Computed values

Ca$_4$SbAsO (I4mm, #107) | r2SCAN meta-GGA | energy above hull (E$_{hull}$): 1 meV/atom | E$_{coh}$ per atom: 4.28 eV/atom | theoretical density: 3.64 g/cm3 | formation energy per atom including spin-orbit coupling: -1.906 eV/atom
TiHf$_2$O$_6$ (P4$_2$/mnm, #136) | r2SCAN meta-GGA | energy above hull (E$_{hull}$): 50 meV/atom | E$_{coh}$ per atom: 7.42 eV/atom | theoretical density: 7.82 g/cm3 | formation energy per atom including spin-orbit coupling: -3.591 eV/atom
KAg2SbS4 (I-42m) | HSE06 with spin–orbit coupling | intrinsic σ/τ along the a axis at 600 K: 1.2e-05 ×10¹⁸ per Ω m s | intrinsic σ/τ along the a axis at 900 K: 0.0014 ×10¹⁸ per Ω m s | undoped electrical conductivity over relaxation time along the c axis at 600 K: 7.9e-06 ×10¹⁸ per Ω m s | undoped electrical conductivity over relaxation time along the c axis at 900 K: 0.00095 ×10¹⁸ per Ω m s
SnCdNa$_2$S$_4$ (I$\bar{4}$, #82) | r2SCAN and r2SCAN+rVV10 (remark: signs depend on the cell's orientation) | electronic EO coefficient r$_{41}$^el: -2.05 pm/V | electronic EO coefficient r$_{63}$^el: -2.04 pm/V | electronic EO coefficient r$_{13}$^el: -0.21 pm/V | electronic EO coefficient r$_{51}$^el: -0.21 pm/V